| Formula | Space group | Case | Functional | ΔE relative to the Immm ordered structure (43% unlike pairs) [meV atom⁻¹] |
|---|---|---|---|---|
| Pb5Sn2Se7 | Immm | Immm order with 48% unlike pairs | PET-OMAD-S (machine-learned potential) | 0.029 |